First-principles data

[DD-RSH-CAM] cubic Al₈SbAs₇ (F4̄3m), substitutional O on the Sb site, an ordered alloy: distance from the O atom to its nearest neighbour, Al (charge +1) = 1.91 Å, displacement of the O atom from the lattice site (charge +1) = 0.56 Å, distance from the O atom to its nearest neighbour, Al (charge 0) = 1.89 Å, displacement of the O atom from the lattice site (charge 0) = 0.68 Å, distance from the O atom to its nearest neighbour, Al (charge -1) = 1.83 Å, displacement of the O atom from the lattice site (charge -1) = 0.85 Å
[r²SCAN+rVV10] tetragonal Al₂SbAs (P4̄m2), O interstitial, an ordered alloy: distance from the O atom to its nearest neighbour, Al (charge +1) = 1.81 Å, distance from the O atom to its nearest neighbour, Al (charge 0) = 1.81 Å, distance from the O atom to its nearest neighbour, Al (charge -1) = 1.83 Å, distance from the O atom to its nearest neighbour, Al (charge -2) = 1.99 Å